| formula | symmetry | case | method | remark | result |
|---|---|---|---|---|---|
| ZnTe | P63mc | +1% biaxial strain in the (0001) plane | PET-MAD-S 1.6+D3(BJ) (machine-learned potential) | - | strain energy E_s 1.690 meV atom⁻¹; ⟨σ_∥⟩ (tension positive) 0.981 GPa |
| CaCu2O2 | I4_1/amd, #141 | -2% biaxial strain in the (001) plane | PBE | - | cell volume per atom 13.2 Å3/atom |
| MoN2W | Cc, #9 | - | MACE-MPA-0 (machine-learned potential) | doubtful | bulk modulus B_0 448 GPa |
| AuCuO4 | Amm2, #38 | at 1 GPa | PBE+D3(BJ) | - | calculated E_g 0.00 eV |